{"formula": "Mo", "sg": "Im-3m, No. 229", "case": "in uniaxial strain normal to (100), lateral lattice held", "xc": "r2SCAN", "remark": "past the first instability in r2SCAN", "relative change in volume ΔV/V0 under 30% tensile strain [%]": 30.0, "relative change in volume ΔV/V0 under 33% tensile strain [%]": 33.0}
{"formula": "monoclinic HfO2", "case": "interstitial chromium (Cr_i)", "xc": "r²SCAN with HSE06 band edges", "remark": "a lower state may be missing; less sure for a partly filled d or f shell; an unsure finite-size correction; the host's gap may be too narrow", "transition level (4+/3+) above Ev [eV]": 0.85, "transition level (4+/3+) below Ec [eV]": 4.84, "triple donor level (3+/2+) above Ev [eV]": 2.16, "triple donor level (3+/2+) below Ec [eV]": 3.52}
{"formula": "Al at the Σ13 (510)[001] symmetric tilt grain boundary in fcc Cu", "case": "1.02 solute atoms per nm²", "xc": "RPBE", "remark": "the same calculation in r2SCAN missed its lab check", "minimum segregation energy over all sites, relative to the most stable bulk Cu site (negative if bound) [eV]": -0.08}
{"formula": "amorphous phase of In-Ga-Zn-O with 3:1:1 cation stoichiometry", "case": "O atom (bonded to 4 In; 2.59 Å from the defect) at interstitial H (charge -1; as a hydroxyl; nearest metals In at 2.5 Å, Zn at 2.7 Å, In at 2.7 Å, In at 2.8 Å and In at 3.1 Å)", "xc": "r2SCAN", "remark": "such values missed their lab check; a learned potential made the glass; it may ionize in a larger cell; metals trap two of the electrons, and in HSE06 such forms are almost never as stable as charge +1; includes a lasting rearrangement of the glass", "¹⁷O quadrupole coupling C_Q (eQV_zz/h) [MHz]": -2.13, "ηQ": 0.82}